First-principles data

We ran PBEsol ΔSCF on HSE06 geometries on a Si atom (bonded to 3 O at 1.62 to 1.64 Å and 1 C at 1.80 Å; bonded to the added C; 2.7 Å into the amorphous SiO2 from the interface) at interstitial C (charge -1; spin moment 1 μB; 4.5 Å into the amorphous SiO2 from the interface) in a stack of SiO2/4H-SiC(11-20) (remark: atoms' shifts narrowly missed their lab check; one small model of the interface; the frozen core made Si's shifts 12% too large in test molecules; includes this model's interface dipole) and found that its Si 2p initial-state shift with respect to the average binding energy in the interior of the 4H-SiC without the defect is -0.48 eV and its final-state shift ΔE_final(Si 2p) vs. the mean line inside defect-free 4H-SiC is 1.12 eV.